Computed values

Within PBEsol, Cd1 Pb4 Te5(100) surface (C2/m) (slab thickness = 11.6 Å) is found to have a surface energy γ of 0.46 J/m2.
Within MACE-MPA-0 (machine-learned potential), the (001) surface of SrPt4Ga2 (P42/mnm) (10.0 Å film) is found to have a surface energy γ of 1.30 J/m2.
The (10-10) surface of Ga3Bi (P63/mmc) (5.7 Å film) was studied in PBEsol+D3(BJ) (remark: doubtful: it includes the strain energy of another functional's geometry), where its surface energy γ equals 0.80 J/m2.
Ge3 Se1 Sn2 Te4(11-20) surface (R3m) (slab thickness = 8.7 Å) was studied in PBEsol, where its surface energy γ equals 0.32 J/m2.
Within HSE06, In3 Ti1 Zr4(100) surface (I4/mmm) (slab thickness = 4.3 Å) (remark: doubtful: it includes the strain energy of another functional's geometry) is found to have a surface energy γ of 1.46 J/m2.
Within HSE06, Al2 Cu1 Ni2(11-20) surface (R3m) (slab thickness = 9.3 Å) (remark: doubtful: it includes the strain energy of another functional's geometry) is found to have a surface energy γ of 1.60 J/m2.
Ni1 Rh3(111) surface (Pm-3m) (slab thickness = 10.7 Å) was studied in LDA (remark: doubtful: it includes the strain energy of another functional's geometry), where its surface energy γ equals 2.48 J/m2.
Au1 Ge2 Zr2(100) surface (P4/mbm) (slab thickness = 6.8 Å) was studied in HSE06 (remark: doubtful: it includes the strain energy of another functional's geometry), where its surface energy γ equals 1.70 J/m2.
Ge2 Hf1 Ti2(100) surface (P4/mbm) (slab thickness = 10.4 Å) was studied in r2SCAN+SOC (remark: doubtful: it includes the strain energy of another functional's geometry), where its surface energy γ equals 2.27 J/m2.
Within r²SCAN, Al3 In2 P4 Sb1(010) surface (Cm) (slab thickness = 8.2 Å) is found to have a surface energy γ of 0.74 J/m2.
Within LDA, Au1 Ge1 Hf4 N2(11-20) surface (P-6m2) (slab thickness = 8.0 Å) (remark: doubtful: it includes the strain energy of another functional's geometry) is found to have a surface energy γ of 2.33 J/m2.
Rh1 Sc3(010) surface (Pnma) (slab thickness = 4.2 Å) was studied in optPBE-vdW (remark: doubtful: it includes the strain energy of another functional's geometry), where its surface energy γ equals 1.31 J/m2.
Within LDA, the (11-20) surface of NbAuAl (P-6m2) (10.9 Å film) (remark: doubtful: it includes the strain energy of another functional's geometry) is found to have a surface energy γ of 2.13 J/m2.
Within MEAM (force field), Al4 Ni3 Ti1(100) surface (I4/mmm) (slab thickness = 5.8 Å) is found to have a surface energy γ of 1.54 J/m2.
The (100) surface of LaCoSb2 (P4/nmm) (6.5 Å film) was studied in PBEsol, where its surface energy γ equals 0.98 J/m2.
Within revTPSS, Be2 Mg1 Se3(010) surface (Cc) (slab thickness = 11.5 Å) (remark: doubtful: it includes the strain energy of another functional's geometry) is found to have a surface energy γ of 0.48 J/m2.
Within r2SCAN+rVV10+SOC, Hf1 Mo8 Nb2(110) surface (C2/m) (slab thickness = 9.3 Å) (remark: doubtful: it includes the strain energy of another functional's geometry) is found to have a surface energy γ of 3.52 J/m2.
Within optPBE-vdW, Cu3 Mg1 Zn2(10-10) surface (P6_3/mmc) (slab thickness = 7.2 Å) (remark: doubtful: it includes the strain energy of another functional's geometry) is found to have a surface energy γ of 1.34 J/m2.
Within PET-OMat-S (machine-learned potential), the (0001) surface of Fe6ZrGe4 (R-3m) (19.7 Å film) (remark: not the ground state) is found to have a surface energy γ of 1.33 J/m2.
The (100) surface of MgGaNO (Pca21) (8.4 Å film) was studied in MACE-MPA-0+D3(BJ) (machine-learned potential), where its surface energy γ equals 1.73 J/m2.
Within BEEF-vdW, the (0001) surface of Fe6Co (R-3m) (11.3 Å film) (remark: doubtful: it includes the strain energy of another functional's geometry) is found to have a surface energy γ of 2.76 J/m2.
Within PBEsol, Co1 Ru1 Ta1(10-10) surface (P6_3/mmc) (slab thickness = 14.6 Å) is found to have a surface energy γ of 2.89 J/m2.
Within r2SCAN+D3(BJ), Bi1 Ca1 I1 O2(100) surface (I4mm) (slab thickness = 9.9 Å) is found to have a surface energy γ of 0.94 J/m2.
Within HSEsol, Sc2 Se2 Te1(100) surface (Immm) (slab thickness = 3.9 Å) (remark: doubtful: it includes the strain energy of another functional's geometry) is found to have a surface energy γ of 0.69 J/m2.
Pd1 Ru1 Sc2(110) surface (P4/mmm) (slab thickness = 4.6 Å) was studied in HSE06 (remark: doubtful: it includes the strain energy of another functional's geometry), where its surface energy γ equals 1.72 J/m2.
Pt4 Rh1(10-11) surface (R-3m) (slab thickness = 9.5 Å) was studied in PBEsol, where its surface energy γ equals 2.27 J/m2.
Within sX-LDA, half-Heusler lithium magnesium nitride(110) surface (slab thickness = 8.8 Å) (remark: doubtful: it includes the strain energy of another functional's geometry) is found to have a surface energy γ of 1.66 J/m2.
Within BEEF-vdW, Si1 Ti5(10-10) surface (R32) (slab thickness = 8.6 Å) (remark: doubtful: it includes the strain energy of another functional's geometry) is found to have a surface energy γ of 2.09 J/m2.
Ta2 Ti1 W4(001) surface (C2/m) (slab thickness = 14.2 Å) was studied in PBEsol, where its surface energy γ equals 3.69 J/m2.
Within HSE12+SOC, Se2 Te3 Zn5(100) surface (Imm2) (slab thickness = 8.3 Å) (remark: doubtful: it includes the strain energy of another functional's geometry) is found to have a surface energy γ of 0.28 J/m2.
B19 VPt(001) surface (slab thickness = 9.5 Å) was studied in rev-vdW-DF2 (remark: doubtful: it includes the strain energy of another functional's geometry), where its surface energy γ equals 2.46 J/m2.
Within PBEsol, Co3 Cr1(111) surface (Pm-3m) (slab thickness = 8.0 Å) (remark: doubtful) is found to have a surface energy γ of 2.85 J/m2.